Task: estimate the r²SCAN+D3(BJ)-ATM result for Ba3AlO4F (I4/mcm).
Answer: volume per atom 16.6 Å^3/atom

Q: What does mTASK give for CaBiN (Pmmn) (remark: doubtful)?
A: The DOS near E_F (about ±0.2 eV) is 0.101 states/eV per atom.

Task: estimate the N12 result for VMnAs (P4/nmm).
Answer: ΔE_f -0.45 eV atom⁻¹

Q: What does HSE06 give for Pb2Sn2Te3Se (Cm)?
A: The volume per atom is 32.3 Å^3/atom.

Q: What does PBEsol give for LuScSe2 (R-3m)?
A: The θ_D from elastic constants is 273.0 K.

Task: estimate the PBEsol result for CdZn2Se2Te (P3m1) (remark: without LO-TO splitting).
Answer: top zone-centre optical mode 214 cm^-1

Q: What does HSE06 give for RbLiZrF6 (P312)?
A: The calculated lowest direct bandgap is 9.395 eV.

Q: What does r2SCAN give for Pd2Ag2Al (I4/mmm)?
A: The a-axis length is 2.910 Å, the cell length c is 18.32 Å, the volumetric mass density is 9.756 g/cm3 and the ⟨d_NN⟩ is 2.695 Å.

Q: What does r2SCAN give for Ti2Ga3N5 (Imm2) (fixed Sc2Ga3N5 cell) (remark: without LO-TO splitting)?
A: The top zone-centre optical mode is 610 cm^-1.

Task: estimate the TASK result for Pb3HgS2Se2 (R3m).
Answer: electron effective mass 0.31 m₀

Task: estimate the HSE06 result for rocksalt BAs.
Answer: DOS near E_F (about ±0.2 eV) 0.339 states/eV per atom and average v_F 13.94 10⁵ m/s

Q: What does LDA give for Sn4GeSe5 (R-3m)?
A: The volume per atom is 24.8 Å^3/atom.

Task: estimate the LDA result for Bi2O2Te (I4/mmm).
Answer: ΔE_f -1.16 eV atom⁻¹

Task: estimate the rVV10 result for HfSnS2Se2 (Cm) (-4.5% axial strain along [001] at fixed cross-section) (remark: without LO-TO splitting).
Answer: top zone-centre optical mode 309 cm^-1

Task: estimate the PBEsol result for VRu2Si (Fm-3m) (under 5 GPa) (remark: not the ground state; without LO-TO splitting).
Answer: top zone-centre optical mode 314 cm^-1

Q: What does r²SCAN+SOC give for V4Nb (R-3m) (at 12 GPa)?
A: The volume per atom is 13.4 Å^3/atom.

Q: What does PBEsol give for TaIr2In (I4/mmm)?
A: The volume per atom is 16.0 Å^3/atom.

Q: What does PBEsol+D3(BJ) give for NaLiTeO4 (I-4) (remark: doubtful: it relaxed to a cell whose proportions differ from the given one's by over 8%)?
A: The volume per atom is 15.5 Å^3/atom.

Task: estimate the r2SCAN result for GdFe2Si2 (I4/mmm) (remark: doubtful: the cell isn't fully relaxed).
Answer: DOS near E_F (about ±0.4 eV) 0.640 states/eV per atom, near-E_F spin polarization -19.75 % and maximum local spin moment 7.154 μB

Q: What does PET-MAD-S 1.6 (machine-learned potential) give for Sn2SiGe3 (P3m1)?
A: The ΔE_f is 0.08 eV atom⁻¹.

Q: What does r2SCAN give for InAl3P2As2 (R3m)?
A: The volume per atom is 23.0 Å^3/atom.

Q: What does r2SCAN give for Al3B4N7 (R3m) (under 5 GPa)?
A: The lowest optical-branch frequency at the BZ center (negative for an imaginary mode) is 116.8 cm^-1, the mean phonon thermal conductivity κ_ph at a temperature of 300 K is 55.52 W/m-K, the phonon thermal conductivity perpendicular to the c-axis at room temperature is 57.89 W/m-K, the κ_L,c(300 K) is 50.77 W/m-K and the isotopically pure lattice thermal conductivity κ_pure at room temperature, averaged over x, y and z is 57.01 W/m-K.

Q: What does r2SCAN give for Hf2MnRu (Fm-3m) (on the lattice of Ta2MnRu) (remark: doubtful)?
A: The near-E_F spin polarization is -45.18 %.

Q: What does PBEsol give for Y2ScGaN (P4/mmm)?
A: The DOS near E_F (about ±0.2 eV) is 0.419 states/eV per atom, the polycrystalline shear modulus in the Voigt-Reuss-Hill approximation is 75.18 GPa, the polycrystalline Young's modulus (Hill) is 181.3 GPa, the elastic constant C11 is 221.8 GPa, the elastic constant C12 is 32.63 GPa and the elastic constant C13 is 50.57 GPa.